According to optB86b-vdW, a 6-layer WS₂ stack with AbA CaC AbA BcB AbA BcB stacking (stacking listed bottom to top, anions in uppercase) (remark: not checked against measurements) has a spacing between the facing atomic planes of layers 1 and 2 (from the bottom) of 3.068 Å, a spacing between the facing atomic planes of layers 2 and 3 (from the bottom) of 3.066 Å, a spacing between the facing atomic planes of layers 3 and 4 (from the bottom) of 3.064 Å, a spacing between the facing atomic planes of layers 4 and 5 (from the bottom) of 3.065 Å and a spacing between the facing atomic planes of layers 5 and 6 (from the bottom) of 3.068 Å.